r2SCAN+rVV10 gives FrCeAgTe3 (P2_1/m) an average Bader charge of Fr of 0.79 e, an average Bader charge of Ag of 0.09 e, an average Bader charge of Ce of 1.68 e and an average Bader charge of Te of -0.85 e.